Crystal & Symmetry & Case & Functional & Remark & Result \\
\hline
intermetallic RbKLiBi & P21/m & - & GGA-PBEsol & - & shear modulus (VRH average) 7.32 GPa; E_VRH 18.54 GPa; maximum zone-centre vibrational frequency of the computational cell 415.1 cm^-1; ΔE_mix vs. Cmcm Rb2LiBi and Cmcm K2LiBi 0.542 meV atom⁻¹; Voigt-Reuss-Hill Poisson ratio ν_VRH 0.266; longitudinal sound velocity vl (polycrystalline) 2.490 km s⁻¹ \\
CoMo3 & Immm & +1% uniaxial strain along [001], other dimensions held & r²SCAN & - & wavenumber of the lowest-lying optical phonon at the Brillouin zone centre (negative if imaginary) 151.5 cm^-1 \\
sodium lithium tantalum sulfide NaLiTa2S4 & P-3m1 & -1.5% biaxial strain in the (0001) plane, other dimensions held & PET-OMAD-S (machine-learned potential) & without LO-TO splitting & highest optical phonon frequency at Γ 391 cm^-1 \\
Ti5Ru & Cmmm & - & PET-OMat-S (machine-learned potential) & - & bulk elastic modulus 125 GPa \\
BaGe2Br6 & C2/m & - & rVV10 & - & wavenumber of the lowest-lying optical phonon at the Brillouin zone centre (negative if imaginary) -40.38 cm^-1 \\
Mo4SnGeC2 & P-6m2 & - & GGA-PBEsol & - & cell volume per atom 14 Å^3/atom \\
HfZrO4 & P2/c & - & r²SCAN & - & shear modulus (VRH average) 46.10 GPa; E_VRH 128.1 GPa; Voigt-Reuss-Hill Poisson ratio ν_VRH 0.390; longitudinal sound velocity vl (polycrystalline) 6.243 km s⁻¹; transverse elastic wave velocity in the polycrystal 2.653 km s⁻¹ \\
titanium tungsten niobium carbide TiWNbC3 & P3m1 & - & WC & - & average DOS within approximately ±0.2 eV of the Fermi level 0.376 states/eV per atom \\
cesium sodium iridium chloride Cs2NaIrCl6 & Fm-3m & -0.8% uniaxial strain along [110] & vdW-DF3-opt2 & - & cell volume per atom 27 Å^3/atom \\
calcium iridium cobalt silicide CaIrCoSi2 & I-4m2 & - & vdW-DF2 & - & heat of formation -0.7 eV/atom \\
intermetallic ZrRuFeSn & F-43m & +2.4% uniaxial strain along [110], other dimensions held & MACE-MPA-0 (machine-learned potential) & without LO-TO splitting & highest optical phonon frequency at Γ 191 cm^-1 \\
Ta2NbAsP2 & Amm2 & - & GGA-PBEsol & - & heat of formation -0.9 eV/atom \\